formula  space group  case  expt.  method  result
rhombohedral TaSe$_2$  R$\bar{3}$m, no. 166  free-standing 2D crystal, 1 layer thick  bulk TaSe2 (phase not stated): band gap = 0 eV (a metal, no gap)  HSEsol  calculated bandgap 0.00 eV
monoclinic La$_5$NS$_4$  C2/m, no. 12  substitutional Gd impurity at the La site (site 2 of 3), 1 in every 15 substituted  -  HSE06  mean density of states in a window of roughly ±0.4 eV centred on E$_F$ 0.342 states/eV per atom; spin polarisation in the vicinity of the Fermi level 0.22 %; total spin magnetic moment of the cell 7.086 μB; maximum spin magnetic moment on a single atom 7.017 μB
monoclinic CoTeI  C2/m, no. 12  free-standing 2D crystal, 3-layer  -  LDA  cleavage energy 0.21 J/m^2
monoclinic CdHg$_3$ZnS$_5$  Cm, no. 8  substitutional Ag impurity at the Hg site (site 3 of 3), 1 in every 9 substituted  -  r2SCAN  substitution energy 0.76 eV
BaLaRu2Ge2  P4mm  neutral Ge vacancy (site 2 of 2), 24-atom cell  -  r2SCAN  mean density of states in a window of roughly ±0.4 eV centred on E$_F$ 0.660 states/eV per atom
monoclinic MgLa$_2$IrO$_6$  P2$_1$/c, no. 14  (0 1 0)-oriented surface, slab thickness = 11.2 Å  -  HISS  magnetic moment per atom 0.10 Bohr magnetons per atom
tetragonal Sr$_2$Cu$_4$GeAs$_3$  P$\bar{4}$m2, no. 115  neutral Cu vacancy defect (site 3 of 3), supercell size: 30 atoms  -  r²SCAN+SOC  mean density of states in a window of roughly ±0.4 eV centred on E$_F$ 0.331 states/eV per atom
monoclinic SrPb$_2$Te$_3$  C2/m, no. 12  -  -  r²SCAN+rVV10  calculated largest spacing between adjacent energy levels near the Fermi level 1.527 eV; calculated E$_{LUMO}$ − E$_{HOMO}$ 1.527 eV
rhombohedral B$_{13}$C$_2$  -  substitutional N impurity at the B site (next to 5 B and 1 C), 1 in every 52 substituted  -  HSE06  substitution energy -0.34 eV
Y2PdGa  P4/mmm  (110) surface, 4.9 Å film  -  r2SCAN  surface energy 1.14 J/m^2
orthorhombic RuSnPb  Ima2, no. 46  -  -  HISS  calculated bandgap 0.00 eV
rhombohedral MgZnPbMnO$_6$  R3, no. 146  -  -  PET-OMat-S+D3(BJ) (machine-learned potential)  elastic Debye temperature θ$_D$ 477.8 K